- aqueous-phase hydrolysis of the Si-N linkage by water in the Si(OH)3-NHBH2 cluster representing SiBN, neat H₂O, associative path, 3 added explicit H₂O: r2SCAN-D4/SMD//B3LYP-D4 (remark: this method missed its lab check) free energy of the pre-reaction complex with respect to the isolated reactants at 25 °C 7.7 kJ/mol, G(adduct intermediate) − G(separated reactants) at 25 °C 80.0 kJ/mol, Gibbs energy of the Si–N cleavage/H-transfer transition state TS2 at 25 °C relative to the reactants at infinite separation 95.2 kJ/mol, ΔG(separated reactants → product complex) at 25 °C -35.3 kJ/mol
- amorphous mixed oxide of indium, gallium and zinc in the atomic proportions 1:1:2, O atom (bonded to 1 Ga and 2 Zn; 3.10 Å from the defect) at an O vacancy (charge +2; the missing O was bonded to 1 In, 1 Ga and 2 Zn; nearest metals Zn at 1.7 Å, In at 2.3 Å, Ga at 2.5 Å, Zn at 3.1 Å and Zn at 3.3 Å): HSE06 on r2SCAN geometries (remark: such values missed their lab check; a learned potential made the glass; includes a lasting rearrangement of the glass) nuclear quadrupole coupling constant C_Q of ¹⁷O 6.24 MHz
- dissociation of Al(acac)Cl2* into AlCl2* and acac* on Al/Ir-terminated IrAl(110), acac: acetylacetonate: rev-vdW-DF2 stretched Al-O bond length in the TS geometry (bond breaking) 3.19 Å, transition-state imaginary-mode wavenumber with immobile slab atoms, sign dropped 17 cm^-1, net Bader charge on the adsorbate in the activated complex -0.44 e, ΔZPE‡ (forward) -0.05 eV
- CF2 adsorbate on the (110) face of fluorinated rutile SnO2, 4.7 terminal F/nm² and 4.7 bridging F/nm², intact molecule, surface coverage 0.78 nm^-2: ωB97M-V//r2SCAN+rVV10 (remark: not checked against measurements; depends on the slab's thickness; at best metastable, as a reacted form is lower in r2SCAN+rVV10; a bond of the surface opens) adsorption energy, defined as E(adsorbate/surface) − E(surface) − E(free adsorbate) -0.57 eV
- calcium digermanide [P6_3mc, hexagonal], r2SCAN-relaxed structure: HSE06 + Boltzmann transport with a constant mean free path (remark: the same calculation in r2SCAN missed its lab check; the mean Hall coefficient's sign depends on the scattering that is assumed) ordinary Hall coefficient R0 at 295 K in a weak field parallel to a (negative for electron-like carriers) -76.2 ×10⁻¹⁰ m³/C, low-field ordinary RH (295 K, H ∥ c) -72.6 ×10⁻¹⁰ m³/C, ordinary Hall effect (OHE) coefficient averaged over orientations at 295 K (weak field, negative for electrons) -75.0 ×10⁻¹⁰ m³/C
- CH3CH2CH* → CH3CH2C* + H* on Si-terminated TiSi(210) (b < c < a): rev-vdW-DF2 (remark: not checked against measurements) ΔE of reaction with adsorbates at infinite separation 0.40 eV
- a-InGaZnO4 model prepared by cooling at 270 K/ps, O atom (bonded to 1 In, 1 Ga and 1 Zn; 2.64 Å from the defect) at an O vacancy holding one H (charge +1; as H on metal; the missing O was bonded to 2 In, 1 Ga and 1 Zn; nearest metals Ga at 1.8 Å, In at 2.2 Å, In at 2.3 Å, Zn at 2.4 Å and In at 3.6 Å): r²SCAN (remark: not checked against measurements; a learned potential made the glass; without the cell's charged background, about 0.2 eV higher per unit of positive charge; with the core hole its sign may differ) initial-state ΔBE(O 1s) vs. the O mean in the defect-free film 0.29 eV, initial-state O 1s core-level shift (CLS) from the same atom's binding energy in the pristine structure 0.38 eV
- amorphous mixed oxide of indium, gallium and zinc in the atomic proportions 1:4:1, O atom (bonded to 2 Ga and 1 Zn; 2.66 Å from the defect) at interstitial H (charge -1; as H on metal; nearest metals Ga at 1.5 Å, Zn at 1.7 Å, Ga at 2.9 Å, Ga at 3.3 Å and Ga at 3.4 Å): r²SCAN (remark: such values missed their lab check; a learned potential made the glass; usually not the lowest form at this charge) nuclear quadrupole coupling constant C_Q of ¹⁷O 4.61 MHz, EFG asymmetry parameter η 0.59
- Ge-doped polar orthorhombic ZrO2 (Pca2₁) with Ge on 3.12% of cation sites, fully relaxed, one Zr31GeO64 SQS, uniform shift-across (SA) switching path through Pbcm, O passing through the cation planes: r2SCAN+rVV10 (remark: not checked against measurements) ferroelectric switching energy barrier 134.2 meV per formula unit, total energy change on polarization reversal with the dopant configuration frozen 0.1 meV per formula unit, Ps along c (ΔP/2) 71.2 μC/cm²
- gaseous C(OH)2, name: dihydroxocarbon: ωB97X-D3(BJ) r(C-O) (center to ligand) 1.322 Å, θ(O–C–O) 105 °
- water attack on a SiF3-CH2CH2SiH3 cluster representing SiC or SiCO with Si–C bond rupture in aqueous medium, associative mechanism in pure water, 3 extra explicit H2O, alternative to the lowest-energy path found: LC-ωPBE-D3(BJ)/SMD//B3LYP-D4 (remark: this method missed its lab check) overall free-energy barrier ΔG‡ (25 °C, largest climb from the reactants or any earlier minimum) 145.1 kJ/mol
- reaction CHNH* → CNH* + H* on Ru/Si-terminated CsCl-type RuSi(110): optB88-vdW//rev-vdW-DF2 (remark: not checked against measurements) ΔE of reaction with adsorbates at infinite separation 0.17 eV
- Cp overlayer on the (111) face of iridium, surface cell area 1.03 nm²: optB88-vdW//rev-vdW-DF2 (remark: not checked against measurements) mean reaction energy per adsorbate for forming the adlayer from CH4(g) and H2(g), at 1.0 nm⁻² 3.82 eV, mean reaction energy per adsorbate for forming the adlayer from CH4(g) and H2(g), at 1.9 nm⁻² 3.96 eV, mean reaction energy per adsorbate for forming the adlayer from CH4(g) and H2(g), at 2.9 nm⁻² 4.14 eV, mean reaction energy per adsorbate for forming the adlayer from CH4(g) and H2(g), at 3.9 nm⁻² 4.55 eV
- a-SiO2 with an OH site density of 4.1 sites/nm², reaction [C4H9O3P]H* + MoO2Cl2 → [C4H9O3P]MoO2Cl* + HCl at a full inhibitor layer of butylphosphonic acid (bound by BuPO3H2 + OH* → PC4H10O3* + H2O; 3.4 per nm²), 1.45 nm² supercell: r2SCAN+rVV10 (remark: not checked against measurements; one patch of a glass that a learned potential made; the slab has a lower form) transition-state energy relative to the separated reactants -0.43 eV, activation barrier relative to the adsorbed state 0.45 eV
- clean molybdenum (110) surface, reaction MoO2Cl2 → MoO2Cl* + Cl* at a full inhibitor layer of trichloro(propyl)silane (bound by Si(nPr)Cl3 → SiC3H7* + 3 Cl*; 2.0 per nm²), 1.54 nm² supercell: rev-vdW-DF2//r2SCAN+rVV10 (remark: not checked against measurements; the inhibitors move aside, over an unknown barrier) E(adsorbed products) − E(separated reactants) -1.24 eV
- gas-phase reaction MoF6 + H2 → MoHF5 + HF: r2SCAN-D4//PBE0-D3(BJ) (remark: not checked against measurements) ΔH_298K for the reaction 135.1 kJ/mol
- F⁻ production by DEA to gas-phase SiF3 with SiF2 as the neutral fragment: CCSD(T)//ωB97X-D3(BJ) (remark: not checked against measurements) thermochemical threshold at 0 K 1.16 eV
- hexagonal La2O3 [P-3m1], Al on La's site next to interstitial O, in its lowest form at each charge: HSE (remark: the pair may not be bound; not checked against measurements) donor level (+1/0) above Ev 1.07 eV, pressure coefficient of ε(+1/0) − EV -38 meV/GPa, rate of change with pressure of EC − ET for the (+1/0) level 43 meV/GPa
- the gas-phase dissociative electron attachment e⁻ + WOBr3 → WBr3 + O⁻: ωB97M-V//ωB97X-D3(BJ) (remark: not checked against measurements) thermochemical threshold at 0 K 5.43 eV
- diamond (carbon), H interstitial, overall spin moment 1 μB when the defect charge is 0, 0 μB when it is -1: HISS (remark: such values missed their lab check) Franck–Condon shift dFC in charge state 0, from the geometry of charge state -1 0.12 eV, dimensionless Huang–Rhys coupling constant S for the defect relaxing in charge state 0 from its charge -1 geometry 1.0, effective phonon frequency ħΩ for charge state 0 in the 0/-1 configuration coordinate diagram 119 meV, Franck–Condon shift dFC in charge state -1, from the geometry of charge state 0 0.14 eV, dimensionless Huang–Rhys coupling constant S for the defect relaxing in charge state -1 from its charge 0 geometry 1.1, effective phonon frequency ħΩ for charge state -1 in the 0/-1 configuration coordinate diagram 122 meV
- gas-phase reaction Zn(OMe)2 + H2O → Zn(OH)(OMe) + MeOH: PBE0-D3(BJ) (remark: not checked against measurements) ΔH_298K for the reaction -7.0 kJ/mol, entropy of reaction, ΔS_rxn (T = 298 K, P = 1 bar) 20 J/(mol K)
- the reaction cyclo[C(C(CH2)(CH3))CHCHC(CH3)CHCH]* → cyclo[C(C(CH2)2)CHCHC(CH3)CHCH]* + H* on Ru(10-15): optB88-vdW//rev-vdW-DF2 (remark: the same calculation in rev-vdW-DF2 missed its lab check) forward activation barrier from the adsorbed reactant 0.51 eV, TS energy vs. gas-phase reactant -3.33 eV
- ligand-exchange intermediate for Al(C2H5)3(g) + AlH3(g) → AlH(C2H5)2(g) + AlH2(C2H5)(g), 2S+1 = 1, both reactant-side and product-side bonds present: ωB97M-V//ωB97X-D3(BJ) (remark: not checked against measurements) enthalpy at 298 K with respect to the infinitely separated reactants -117.8 kJ/mol
- RhZn [Pm-3m], (001) top surface, current in that plane and perpendicular to [100], single crystal with fully diffuse surfaces: r2SCAN + a Boltzmann size-effect model (remark: not checked against measurements; its bulk resistivity comes from a calculation that missed its lab check) electrical resistivity at T = 295 K for a square cross-section interconnect line with 5 nm width 21.0 μΩ-cm, electrical resistivity at T = 295 K for a square cross-section interconnect line with 10 nm width 12.9 μΩ-cm, electrical resistivity at T = 295 K for a square cross-section interconnect line with 20 nm width 8.70 μΩ-cm